r²SCAN+rVV10 predicts that SiH4 on α-cristobalite SiO2(101) with 2.4 trimethylsiloxy and 2.4 OH groups per nm² (coverage 0.61 per nm², intact) (remark: one of several forms of this termination) has a deformation energy of the substrate of 0.02 eV, an adsorbate strain energy (distortion/interaction analysis) of 0.00 eV, an adsorbate-surface interaction energy relative to the deformed fragments of -0.30 eV, a non-local dispersion part of the adsorption energy of -0.21 eV, a change in vibrational zero-point energy (ZPE) due to adsorption of 0.05 eV and a harmonic wavenumber of the highest-frequency adsorbate mode of 2262 cm-1.

r²SCAN+rVV10 gives Ta(NMe2)5 adsorbed on a free monolayer of MoS2, with one top S in 16 missing (coverage 0.72 per nm², intact) (remark: the gap nearly closes, so it's sensitive to the cell and method) a deformation energy of the substrate of 0.00 eV, an adsorbate strain energy (distortion/interaction analysis) of 0.01 eV, an adsorbate-surface interaction energy relative to the deformed fragments of -0.89 eV and a non-local dispersion part of the adsorption energy of -0.70 eV.

r²SCAN+rVV10 gives AlCl3 on clean Cu(100) (coverage 0.99 per nm², intact) a deformation energy of the substrate of 0.06 eV, an adsorbate strain energy (distortion/interaction analysis) of 1.33 eV, an adsorbate-surface interaction energy relative to the deformed fragments of -3.30 eV, a non-local dispersion part of the adsorption energy of -0.45 eV, a change in vibrational zero-point energy (ZPE) due to adsorption of 0.00 eV and a harmonic wavenumber of the highest-frequency adsorbate mode of 510 cm-1.

r²SCAN+rVV10 predicts that N2 adsorbed on bare cubic TaN(100), distorted (coverage 0.65 per nm², intact) (remark: the thin slab distorts; the surface is metastable, as it has a lower form) has a deformation energy of the substrate of 0.96 eV, an adsorbate strain energy (distortion/interaction analysis) of 0.68 eV, an adsorbate-surface interaction energy relative to the deformed fragments of -2.33 eV, a non-local dispersion part of the adsorption energy of -0.17 eV, a change in vibrational zero-point energy (ZPE) due to adsorption of 0.06 eV and a harmonic wavenumber of the highest-frequency adsorbate mode of 1584 cm-1.

r²SCAN+rVV10 gives trisilylamine adsorbed on hydroxylated rutile SnO2(110), with 4.7 terminal OH and 4.7 bridging OH per nm² (coverage 0.78 per nm², intact) (remark: at best metastable, as a reacted form is lower in r2SCAN+rVV10) a deformation energy of the substrate of 0.02 eV, an adsorbate strain energy (distortion/interaction analysis) of 0.04 eV, an adsorbate-surface interaction energy relative to the deformed fragments of -0.60 eV and a non-local dispersion part of the adsorption energy of -0.35 eV.

r²SCAN+rVV10 predicts that SiMe4 adsorbed on Ru(0001), with a quarter layer of O in hcp hollows (2×2) (coverage 0.99 per nm², intact) has a deformation energy of the substrate of 0.02 eV, an adsorbate strain energy (distortion/interaction analysis) of 0.11 eV, an adsorbate-surface interaction energy relative to the deformed fragments of -0.95 eV and a non-local dispersion part of the adsorption energy of -0.46 eV.

r²SCAN+rVV10 predicts that HfCp2Cl2 adsorbed on 4H-SiC(0001), with one OH on each top Si atom (coverage 1.02 per nm², intact) (remark: an idealized termination) has a deformation energy of the substrate of 0.05 eV, an adsorbate strain energy (distortion/interaction analysis) of 0.01 eV, an adsorbate-surface interaction energy relative to the deformed fragments of -0.72 eV and a non-local dispersion part of the adsorption energy of -0.50 eV.

r²SCAN+rVV10 predicts that Cl adatom on a bare NiO(100) slab (coverage 0.73 per nm²) (remark: no Hubbard U) has a deformation energy of the substrate of 0.70 eV, an adsorbate-surface interaction energy relative to the deformed fragments of -3.03 eV, a non-local dispersion part of the adsorption energy of -0.14 eV, a change in vibrational zero-point energy (ZPE) due to adsorption of 0.02 eV and a harmonic wavenumber of the highest-frequency adsorbate mode of 315 cm-1.

r²SCAN+rVV10 gives HF adsorbed on chlorinated monoclinic HfO2(-111), with 2.3 terminal Cl and 6.9 bridging Cl per nm² (coverage 0.76 per nm², intact) (remark: at best metastable, as a reacted form is lower in r2SCAN+rVV10) a deformation energy of the substrate of 0.05 eV, an adsorbate strain energy (distortion/interaction analysis) of 0.01 eV, an adsorbate-surface interaction energy relative to the deformed fragments of -0.44 eV, a non-local dispersion part of the adsorption energy of -0.09 eV, a change in vibrational zero-point energy (ZPE) due to adsorption of 0.06 eV and a harmonic wavenumber of the highest-frequency adsorbate mode of 3601 cm-1.

r²SCAN+rVV10 gives Si2Cl6 on clean C54-TiSi2(001) (coverage 0.64 per nm², intact) (remark: partly dissociated, with a bond stretched by over 18%; the thin slab distorts; the surface is metastable, as it has a lower form; at best metastable, as a reacted form is lower in r2SCAN+rVV10; a bond of the surface opens) a deformation energy of the substrate of 0.41 eV, an adsorbate strain energy (distortion/interaction analysis) of 4.26 eV, an adsorbate-surface interaction energy relative to the deformed fragments of -7.27 eV and a non-local dispersion part of the adsorption energy of -0.71 eV.

r²SCAN+rVV10 gives NH2 on clean Ge(100)-p(2×2) with buckled dimers (coverage 0.78 per nm², intact) a deformation energy of the substrate of 0.68 eV, an adsorbate strain energy (distortion/interaction analysis) of 0.03 eV, an adsorbate-surface interaction energy relative to the deformed fragments of -3.47 eV, a non-local dispersion part of the adsorption energy of -0.10 eV, a change in vibrational zero-point energy (ZPE) due to adsorption of 0.17 eV and a harmonic wavenumber of the highest-frequency adsorbate mode of 3594 cm-1.

r²SCAN+rVV10 predicts that H2O adsorbed on bare rutile-phase TiO2(110) (coverage 0.87 per nm², intact) has a deformation energy of the substrate of 0.25 eV, an adsorbate strain energy (distortion/interaction analysis) of 0.03 eV, an adsorbate-surface interaction energy relative to the deformed fragments of -1.41 eV, a non-local dispersion part of the adsorption energy of -0.15 eV, a change in vibrational zero-point energy (ZPE) due to adsorption of 0.11 eV and a harmonic wavenumber of the highest-frequency adsorbate mode of 3821 cm-1.

r²SCAN+rVV10 predicts that hexafluoroacetylacetone (enol) adsorbed on diamond(100)-(2×1), with one H on each dimer atom (coverage 0.99 per nm², intact) has a deformation energy of the substrate of 0.00 eV, an adsorbate strain energy (distortion/interaction analysis) of 0.02 eV, an adsorbate-surface interaction energy relative to the deformed fragments of -0.56 eV and a non-local dispersion part of the adsorption energy of -0.46 eV.

r²SCAN+rVV10 gives benzaldehyde adsorbed on bare Cu2O(111) (coverage 0.81 per nm², intact) a deformation energy of the substrate of 0.85 eV, an adsorbate strain energy (distortion/interaction analysis) of 0.26 eV, an adsorbate-surface interaction energy relative to the deformed fragments of -2.80 eV and a non-local dispersion part of the adsorption energy of -0.62 eV.

r²SCAN+rVV10 gives SiH2I2 adsorbed on β-Si3N4(0001) with 6.0 NH2 and 6.0 NH per nm² (coverage 0.67 per nm², intact) a deformation energy of the substrate of 0.50 eV, an adsorbate strain energy (distortion/interaction analysis) of 1.11 eV, an adsorbate-surface interaction energy relative to the deformed fragments of -2.29 eV, a non-local dispersion part of the adsorption energy of -0.34 eV, a change in vibrational zero-point energy (ZPE) due to adsorption of 0.05 eV and a harmonic wavenumber of the highest-frequency adsorbate mode of 2251 cm-1.

r²SCAN+rVV10 predicts that AlMeCl2 adsorbed on Ir(111), with a quarter layer of O in fcc hollows (2×2) (coverage 0.98 per nm², intact) (remark: at best metastable, as a reacted form is lower in r2SCAN+rVV10) has a deformation energy of the substrate of 0.29 eV, an adsorbate strain energy (distortion/interaction analysis) of 0.75 eV, an adsorbate-surface interaction energy relative to the deformed fragments of -3.27 eV and a non-local dispersion part of the adsorption energy of -0.51 eV.

r²SCAN+rVV10 gives adsorbed IF5 on hydroxylated alpha-Al2O3(0001), 15.3 bridging OH/nm² (coverage 0.73 per nm², intact) a deformation energy of the substrate of 0.54 eV, an adsorbate strain energy (distortion/interaction analysis) of 0.22 eV, an adsorbate-surface interaction energy relative to the deformed fragments of -2.09 eV, a non-local dispersion part of the adsorption energy of -0.37 eV, a change in vibrational zero-point energy (ZPE) due to adsorption of 0.00 eV and a harmonic wavenumber of the highest-frequency adsorbate mode of 649 cm-1.

r²SCAN+rVV10 gives SiMe3(NMe2) adsorbed on bare RuAl(110) (coverage 1.00 per nm², intact) a deformation energy of the substrate of 0.17 eV, an adsorbate strain energy (distortion/interaction analysis) of 0.31 eV, an adsorbate-surface interaction energy relative to the deformed fragments of -1.75 eV and a non-local dispersion part of the adsorption energy of -0.64 eV.

r²SCAN+rVV10 gives GaCl3-adsorbed hydroxylated bixbyite In2O3 (111) surface, 3.4 bridging OH groups/nm² (coverage 0.56 per nm², intact) a deformation energy of the substrate of 0.59 eV, an adsorbate strain energy (distortion/interaction analysis) of 0.90 eV, an adsorbate-surface interaction energy relative to the deformed fragments of -4.27 eV, a non-local dispersion part of the adsorption energy of -0.43 eV, a change in vibrational zero-point energy (ZPE) due to adsorption of 0.03 eV and a harmonic wavenumber of the highest-frequency adsorbate mode of 404 cm-1.

r²SCAN+rVV10 predicts that CO2 adsorbed on bare Co(0001) (coverage 1.19 per nm², intact) has a deformation energy of the substrate of 0.00 eV, an adsorbate strain energy (distortion/interaction analysis) of 0.00 eV, an adsorbate-surface interaction energy relative to the deformed fragments of -0.23 eV, a non-local dispersion part of the adsorption energy of -0.15 eV, a change in vibrational zero-point energy (ZPE) due to adsorption of 0.00 eV and a harmonic wavenumber of the highest-frequency adsorbate mode of 2383 cm-1.

r²SCAN+rVV10 predicts that H2O on clean Pd(111) (coverage 0.95 per nm², intact) has a deformation energy of the substrate of 0.01 eV, an adsorbate strain energy (distortion/interaction analysis) of 0.00 eV, an adsorbate-surface interaction energy relative to the deformed fragments of -0.53 eV, a non-local dispersion part of the adsorption energy of -0.14 eV, a change in vibrational zero-point energy (ZPE) due to adsorption of 0.06 eV and a harmonic wavenumber of the highest-frequency adsorbate mode of 3792 cm-1.

r²SCAN+rVV10 predicts that SiH2 adsorbed on Si(100)-(2×1), with one H on each dimer atom (coverage 0.85 per nm², intact) (remark: at best metastable, as a reacted form is lower in r2SCAN+rVV10) has a deformation energy of the substrate of 0.36 eV, an adsorbate strain energy (distortion/interaction analysis) of 0.02 eV, an adsorbate-surface interaction energy relative to the deformed fragments of -1.60 eV, a non-local dispersion part of the adsorption energy of -0.17 eV, a change in vibrational zero-point energy (ZPE) due to adsorption of 0.12 eV and a harmonic wavenumber of the highest-frequency adsorbate mode of 2058 cm-1.

r²SCAN+rVV10 predicts that acetone adsorbed on TiN(111), with a full layer of O in the places of the next N, and H on one O in three (coverage 1.08 per nm², intact) (remark: an idealized termination) has a deformation energy of the substrate of 0.04 eV, an adsorbate strain energy (distortion/interaction analysis) of 0.04 eV, an adsorbate-surface interaction energy relative to the deformed fragments of -0.76 eV and a non-local dispersion part of the adsorption energy of -0.29 eV.

r²SCAN+rVV10 predicts that SiH3(NiPr2) adsorbed on fluorinated monoclinic ZrO2(-111), with 18.0 F per nm² (coverage 0.75 per nm², intact) (remark: the surface is metastable, as it has a lower form; a bond of the surface opens) has a deformation energy of the substrate of 0.27 eV, an adsorbate strain energy (distortion/interaction analysis) of 0.11 eV, an adsorbate-surface interaction energy relative to the deformed fragments of -1.26 eV and a non-local dispersion part of the adsorption energy of -0.45 eV.

r²SCAN+rVV10 gives atomic F adsorbed on Mo(110), with half a layer of O in threefold hollows (2×1) (coverage 0.89 per nm²) a deformation energy of the substrate of 0.12 eV, an adsorbate-surface interaction energy relative to the deformed fragments of -5.02 eV, a non-local dispersion part of the adsorption energy of -0.11 eV, a change in vibrational zero-point energy (ZPE) due to adsorption of 0.05 eV and a harmonic wavenumber of the highest-frequency adsorbate mode of 435 cm-1.

r²SCAN+rVV10 predicts that H2 adsorbed on a free monolayer of h-BN (coverage 0.74 per nm², intact) has a deformation energy of the substrate of 0.00 eV, an adsorbate strain energy (distortion/interaction analysis) of 0.00 eV, an adsorbate-surface interaction energy relative to the deformed fragments of -0.04 eV, a non-local dispersion part of the adsorption energy of -0.03 eV, a change in vibrational zero-point energy (ZPE) due to adsorption of 0.02 eV and a harmonic wavenumber of the highest-frequency adsorbate mode of 4404 cm-1.

r²SCAN+rVV10 gives HNMe2 adsorbed on GaN(0001), with NH2 on three in four of the top Ga atoms and NH3 on the rest (coverage 0.95 per nm², intact) (remark: the slab has an unscreened polarization field) a deformation energy of the substrate of 0.06 eV, an adsorbate strain energy (distortion/interaction analysis) of 0.00 eV, an adsorbate-surface interaction energy relative to the deformed fragments of -0.56 eV and a non-local dispersion part of the adsorption energy of -0.22 eV.

r²SCAN+rVV10 gives Ru(EtCp)2 adsorbed on bare NiAl(110) (coverage 1.08 per nm², intact) a deformation energy of the substrate of 0.00 eV, an adsorbate strain energy (distortion/interaction analysis) of 0.03 eV, an adsorbate-surface interaction energy relative to the deformed fragments of -0.90 eV and a non-local dispersion part of the adsorption energy of -0.68 eV.

r²SCAN+rVV10 gives adsorbed CHF3 on β-Ga2O3(010) after fluorination to 2.9 terminal plus 8.7 bridging F per nm² (coverage 0.73 per nm², intact) (remark: the surface is metastable, as it has a lower form) a deformation energy of the substrate of 0.09 eV, an adsorbate strain energy (distortion/interaction analysis) of 0.07 eV, an adsorbate-surface interaction energy relative to the deformed fragments of -0.82 eV, a non-local dispersion part of the adsorption energy of -0.23 eV, a change in vibrational zero-point energy (ZPE) due to adsorption of 0.03 eV and a harmonic wavenumber of the highest-frequency adsorbate mode of 3162 cm-1.

r²SCAN+rVV10 gives O3 on clean Al(111) (coverage 0.91 per nm², intact) (remark: a lower site may have been missed; at best metastable, as a reacted form is lower in r2SCAN+rVV10) a deformation energy of the substrate of 0.13 eV, an adsorbate strain energy (distortion/interaction analysis) of 1.57 eV, an adsorbate-surface interaction energy relative to the deformed fragments of -6.08 eV, a non-local dispersion part of the adsorption energy of -0.16 eV, a change in vibrational zero-point energy (ZPE) due to adsorption of 0.02 eV and a harmonic wavenumber of the highest-frequency adsorbate mode of 771 cm-1.

r²SCAN+rVV10 gives enol-Hacac(ads) on pristine MgO(100) (coverage 0.71 per nm², intact) (remark: at best metastable, as a reacted form is lower in r2SCAN+rVV10) a deformation energy of the substrate of 0.09 eV, an adsorbate strain energy (distortion/interaction analysis) of 0.03 eV, an adsorbate-surface interaction energy relative to the deformed fragments of -1.08 eV and a non-local dispersion part of the adsorption energy of -0.37 eV.

r²SCAN+rVV10 gives HCl on clean Rh(111) (coverage 1.01 per nm², intact) (remark: at best metastable, as a reacted form is lower in r2SCAN+rVV10) a deformation energy of the substrate of 0.04 eV, an adsorbate strain energy (distortion/interaction analysis) of 0.00 eV, an adsorbate-surface interaction energy relative to the deformed fragments of -0.48 eV, a non-local dispersion part of the adsorption energy of -0.19 eV, a change in vibrational zero-point energy (ZPE) due to adsorption of 0.02 eV and a harmonic wavenumber of the highest-frequency adsorbate mode of 2764 cm-1.